DFT results

formula & space group & system & experiment & functional & remark & result \\
\hline
permingeatite (Cu$_{3}$SbSe$_{4}$) & - & vanadium-for-Sb substitution, 1 in 4 & - & TM & - & density of states N(E) averaged over approximately E$_{F}$ ± 0.4 eV 0.387 states/eV per atom \\
VNi$_{2}$Ge (vanadium nickel germanide) & - & film with its surfaces parallel to the (010) planes, about 8 Å thick (on the ordered crystal's own axes), with Pd for the outermost Ni & - & DFT (r2SCAN) & - & WF 4.69 eV \\
intermetallic Ti$_{5}$Ru$_{4}$Pd & P4/mmm, tetragonal & - & - & DFT (r2SCAN) & - & density of states N(E) averaged over approximately E$_{F}$ ± 0.2 eV 0.654 states/eV per atom \\
intermetallic Ag$_{2}$Al(110) surface & P4/nmm, tetragonal & 8.1 Å film & - & DFT (r2SCAN) & doubtful & density of states N(E) averaged over approximately E$_{F}$ ± 0.2 eV 0.331 states/eV per atom \\
CdGa$_{2}$SnO$_{6}$ (cadmium gallium tin oxide) & C2/c, monoclinic & - & - & MACE-MPA-0 (machine-learned potential) & - & volume per atom 14.4 Å³/atom \\
Y$_{2}$N (yttrium nitride) & I4$_{1}$/amd, tetragonal & - & - & SevenNet-0 (machine-learned potential) & - & volume per atom 20.8 Å³/atom \\
Tl3AgH4 & Imm2 & - & - & PET-MAD-S 1.6 (machine-learned potential) & doubtful: it relaxed to a cell whose proportions differ from the given one's by over 8% & volume per atom 17.0 Å³/atom \\
In2Ge2O7 & Fd-3m & - & In2Ge2O7 (C2/m): band gap = 4.43 eV & DFT (r2SCAN) & - & calculated largest E$_{g}$ near the Fermi energy 2.067 eV; calculated energy of the lowest unoccupied state relative to the highest occupied state 2.067 eV \\
intermetallic Pu$_{2}$Pd$_{2}$In(100) surface & P4/mbm, tetragonal & 3.7 Å film & - & hybrid DFT (HSE06) & not the ground state & calculated band gap E$_{g}$ 0.00 eV \\
YCd2SbO6 & R3 & Mo substituting for Sb, 1 in 4 & - & PBE0 & - & total spin magnetic moment of the cell 1 μ_B; maximum atom-resolved spin moment 0.639 μ_B \\
TlHgInCl6 & P312 & neutral In interstitial, 27-atom cell, from the pure elements & - & DFT-PBEsol & - & formation enthalpy 0.35 eV \\
HfGe$_{2}$Si$_{3}$N$_{8}$ & R$\bar{3}$m, rhombohedral & neutral native N interstitial (N$_{i}$), 28-atom cell & - & revTPSS & doubtful & calculated largest E$_{g}$ near the Fermi energy 0.652 eV \\